Calculated properties

With DFT-r2SCAN, we obtain for the (111) ZrZn₅ surface (F-43m) a surface energy γ of 0.69 J m-2.
Calculations on Sc₂MgC (P6₃/mmc) with DFT-r2SCAN yield an atomic volume of 19.4 A^3/atom.
Calculations on YBi₃O₆ (P2/c) with r2SCAN+U yield an E_f of -2.01 eV per atom.
With DFT-r2SCAN, we obtain for K₆W₂O₉ (Fm-3m) a K_0 of 18 GPa.
With optB86b-vdW, we obtain for TaS₂ (tantalum disulfide) (P6₃mc) an exfoliation energy of 26.8 meV Å⁻².
Calculations on a neutral Br vacancy in Li₅Te₂Br (Imm2) (at the Br-rich extreme) with DFT-r2SCAN yield a formation enthalpy of 4.33 eV.
Calculations on LaScN₂ (P6₃/mmc) with DFT-r2SCAN yield a ρ_calc of 6.14 g cm⁻³ and an atomization energy per atom of 6.09 eV per atom.
Calculations on BaCu₂O₄ (Cmmm) with r2SCAN+U yield a K_0 of 69 GPa.
Calculations on the (021) surface of TlGeAsO6 (P2/m) with r2SCAN+rVV10 yield an E_vac − E_CBM (semilocal DFT) of 6.93 eV and an IE (semilocal DFT) of 8.22 eV.
With DFT-r2SCAN, we obtain for the (20-1) surface of Co2Rh (C2/m) a surface energy γ of 2.19 J m-2.
With DFT-PBEsol, we obtain for Cs₂Rb₂Ge₄Ta₂O₁₅ (C2) an atomic volume of 17.2 A^3/atom.
With DFT-HSE06, we obtain for RbNa₂Li₉Si₁₂O₃₀ (C2/m) a computed VBM–CBM gap of 6.03 eV.
With DFT-r2SCAN, we obtain for CaBi₂Ta₂O₉ (calcium bismuth tantalate) (Cmc2₁) a K_0 of 83 GPa.
With DFT-r2SCAN, we obtain for Y4Zr3N8 (P4132) a rigidity modulus of 118 GPa and a Young modulus of 288 GPa.
With r2SCAN+rVV10, we obtain for In₂Se₂S (I4₁md) an E_f of -0.62 eV per atom.
With r2SCANh, we obtain for PdGe11O24 (C2) a computed band gap including spin-orbit coupling of 3.25 eV, a ρ_calc of 6.51 g cm⁻³ and a decomposition energy ΔE_d (compound minus competing phases) of 42 meV/atom.
With DFT-r2SCAN, we obtain for Li₄Ga₂RhTi₄IrO₁₆ (P2₁) an E_f of -2.45 eV per atom.
Calculations on an interstitial H atom in W₂MoGeSi₅ (Fmm2) with DFT-r2SCAN (remark: in a cell of 27 atoms) yield a single-atom hydrogen binding energy in the host of -1.42 eV and a change in cell volume induced by one extra hydrogen atom of 3.1 Å^3.
With r2SCAN+rVV10, against HSE06's band edges, we obtain for an interstitial H atom in CuHgZnAlTe₄ (I-4) a deepest defect level measured from the nearest band edge of 0.74 eV, an E_C − E_D of 0.75 eV, an E_A − E_V of 0.74 eV and a ΔE_form(H_i, q = +1) at the VBM of 1.16 eV.
Calculations on La₃Cu₄Si₄ (Immm) with DFT-r2SCAN yield a magnetization M of 0.00 μB/atom.
With DFT-r2SCAN, we obtain for Li₃YI₆ (lithium yttrium iodide) (C2) a magnetization M of 0.00 μB/atom.
Calculations on TiSn7O16 (C2) with r2SCAN+rVV10 yield a rigidity modulus of 92 GPa and a Young modulus of 240 GPa.
With DFT-r2SCAN, we obtain for Pt₂ZnGa (I4/mmm) a ρ_calc of 15.14 g cm⁻³, a decomposition energy ΔE_d (compound minus competing phases) of 57 meV/atom, an atomization energy per atom of 4.53 eV per atom and a density of states at the Fermi energy of 0.21 per eV per atom.
With DFT-r2SCAN, we obtain for KB₄C₂N₃ (Cmcm) a magnetization M of 0.00 μB/atom.